Calculated properties

A surface W atom (bonded to H and 10 W, and to Si of the adsorbate; 0.1 Å above the adsorbate-free surface's top heavy atom; one of 3 alike) beside reacted SiH2 (split into Si (on W) and 2 × H (on W)) on W(110) (clean surface) (θ = 0.88 nm⁻²) was studied in r2SCAN on r2SCAN+rVV10 geometries (remark: other products may be lower), where its ground-state QTAIM charge of W equals 0.23 e, its Bader charge on W in the core-hole state, including the charge of the hole equals -0.37 e and its range (max − min) of W 4f7/2 shifts over like atoms in the initial-state approximation equals 0.26 eV.

Within r2SCAN, W on Hf's site at the coherent twin boundary through the cations on (111) in HfN in Fm-3m is found to have a Bader charge of W at the site nearest the fault plane of 1.13 e, a d<sub>NN</sub>(W), site closest to fault plane of 2.273 angstrom, a Bader charge of W far from the fault of 1.19 e, a W nearest-neighbour distance far from the fault plane of 2.283 angstrom and a ΔV<sub>rel</sub> at a site remote from the fault plane of -2.8 Å3.

Within r2SCAN on r2SCAN+rVV10 geometries, a W atom (in Cl4W; bonded to 4 Cl, and to 2 O of the surface) of the adsorbed product of the step O-H* + O-WCl5* → (O)2WCl4* + HCl (earlier: WCl6 binds at O-H and loses Cl as HCl) on amorphous SiO2 with 4.1 OH per nm² (coverage 0.69 per nm²) (remark: one small patch, and a learned potential made the glass; the surface is metastable, as it has a lower form; the product may have lower forms) is found to have a ground-state QTAIM charge of W of 2.75 e.

Within r2SCAN, substitutional W on the Ti site in amorphous Ru<sub>50</sub>Ti<sub>50</sub> (mean across local environments, one per site) (remark: a learned potential made the glass) is found to have a net Bader charge of W of 0.37 e, a volume assigned to tungsten by Bader partitioning of the charge density of 15.8 Å3, a W magnetic moment of 0 μ_B and a first-neighbour distance of the W atom of 2.50 angstrom.

Within r2SCAN, the complex formed by C substituting for O and W substituting for Hf in monoclinic HfO<sub>2</sub> (charge 0, on the O site with 3 Hf at 2.04 to 2.14 Å, atom: W with 1 C at 1.77 Å and 6 O at 2.02 to 2.47 Å, part of the defect) is found to have a W Bader charge q (ground state) of 2.40 e.

W_i in amorphous HfO<sub>2</sub> (total cell charge +5, mean over cells of the lowest-energy site) was studied in r2SCAN (remark: a learned potential made the glass), where its net Bader charge of W equals 2.76 e and its total magnetization equals 1 μ_B.

W diffusion via vacancies in AuAl<sub>2</sub> in Fm-3m (substituting for Al, as a complex with a vacant Al site) was studied in r2SCAN, where its Bader charge on W in the most stable configuration equals -0.83 e, its local magnetic moment on W in the most stable configuration equals 0 μ_B, its relaxation volume in the lowest-energy state equals -2.5 Å3, its closest W-Al contact in the lowest-energy structure equals 2.66 angstrom and its closest W-Au contact in the lowest-energy structure equals 2.99 angstrom.